Calculated properties

OFR2 predicts that B20 NiSi (P213) has a N(E) within ~0.4 eV of E_F of 0.353 states/eV per atom. r²SCAN gives Mg8Ru3RhIr2Au2 (Pm) (remark: doubtful: the average over energy may be far from the value at the Fermi level itself, and can even change the other way) a N(E) within ~0.4 eV of E_F of 0.746 states/eV per atom. PBEsol gives the Sc-Hf-Mo compound ScHfMo4 (F-43m) a N(E) within ~0.4 eV of E_F of 0.805 states/eV per atom. HSE06+D3(BJ) gives 1T-TaS2 (remark: doubtful: the cell's symmetry or starting geometry may have kept it from a lower structure) a N(E) within ~0.4 eV of E_F of 0.362 states/eV per atom. r²SCAN predicts that a neutral Rh monovacancy (VRh) (5-fold site) in magnesium lanthanum rhodium germanide (MgLa2Rh3Ge4) (P-4m2) (30-atom cell) has a N(E) within ~0.4 eV of E_F of 0.577 states/eV per atom. PBEsol gives the Nb-Al compound Nb5Al (C2/m) a N(E) within ~0.4 eV of E_F of 0.929 states/eV per atom. r²SCAN predicts that Ba2TaNbO6 (Fm-3m) has a N(E) within ~0.4 eV of E_F of 0.268 states/eV per atom. PBEsol gives neutral interstitial O (O_i) in PrBi2O4Br (P4/mmm) (32-atom cell) a N(E) within ~0.4 eV of E_F of 0.751 states/eV per atom, a spin polarization around the Fermi energy of 93.15 % and a maximum spin magnetic moment on a single atom of 1.643 Bohr magnetons. PBEsol gives a vanadium-for-Cu substitution (site 1 of 2) in barium copper oxide (BaCu3O4) (Cmmm) (1 in 12) a N(E) within ~0.4 eV of E_F of 0.356 states/eV per atom, a spin polarization around the Fermi energy of -14.75 %, a net spin magnetic moment per cell of 3.381 Bohr magnetons and a maximum spin magnetic moment on a single atom of 0.399 Bohr magnetons. r²SCAN predicts that the neutral B interstitial (B_i) in Mg-Pt-Pd compound MgPtPd4 (Cmmm) (36-atom cell) has a N(E) within ~0.4 eV of E_F of 0.780 states/eV per atom. r²SCAN predicts that a Cu-for-Co substitution (CuCo) (site 3 of 5) in Co-Pt-Ni compound Co5Pt2Ni (R3m) (20% Cu) has a N(E) within ~0.4 eV of E_F of 0.888 states/eV per atom, a spin polarization around the Fermi energy of -63.56 %, a net spin magnetic moment per cell of 8.848 Bohr magnetons and a maximum spin magnetic moment on a single atom of 2.088 Bohr magnetons. PBEsol gives Ti4O5 (I4/m) a N(E) within ~0.4 eV of E_F of 0.479 states/eV per atom. N12 predicts that a Co-for-Al substitution (CoAl) in hafnium aluminum nitride (Hf3AlN) (Cmcm) (1 in 6) (remark: doubtful: the cell isn't fully relaxed) has a N(E) within ~0.4 eV of E_F of 0.560 states/eV per atom. LDA gives a neutral Ti monovacancy (VTi) in ordered Zr0.75Ti0.25N (Cmmm) (32-atom cell) a N(E) within ~0.4 eV of E_F of 0.317 states/eV per atom. HSE06 gives PtAgBi6 (R-3) (remark: doubtful) a N(E) within ~0.4 eV of E_F of 0.414 states/eV per atom. BEEF-vdW gives the neutral B interstitial (B_i) in calcium iridium palladium germanide (Ca2Ir3PdGe4) (P-4m2) (30-atom cell) a N(E) within ~0.4 eV of E_F of 0.481 states/eV per atom.